Computed values

| Formula | System | Method | Remark | Decimal log of the ratio of uptake rates on oxidized W and on SiO2 at 150 °C | Decimal log of the ratio of uptake rates on oxidized W and on SiO2 at 250 °C | Decimal log of the ratio of uptake rates on oxidized W and on SiO2 at 350 °C |
|---|---|---|---|---|---|---|
| a-WO3 (4.1 OH/nm², model of W native oxide) vs. a-SiO2 (4.1 OH/nm²) | initial uptake of bis(cyclopentadienyl)dimethylhafnium with no inhibitor, partial pressure of the precursor: 10 Pa | transition-state theory on r2SCAN+rVV10 (no better than guessing on published processes) | this method missed its lab check on sticking probabilities; first steps on ideal surfaces, not a film's selectivity; one patch of a glass that a learned potential made; the slab has a lower form; this approach missed its lab check on selectivity | 0.0 | 0.0 | 0.2 |